layered hexagonal (held flat) AlN with Ca on 16.7% of the cation sites and Hf on 16.7% of the cation sites (clamped to the wurtzite phase's (0001) plane at 0% biaxial strain, one quasi-random Al32Ca8Hf8N48 cell) was studied in HSE06 on r2SCAN+rVV10 geometries (remark: not checked against measurements), where its valence band maximum relative to that of the wurtzite film, aligned at the anions equals 0.43 eV and its E_CBM − E_CBM(wurtzite film), aligned at the anions equals -0.58 eV.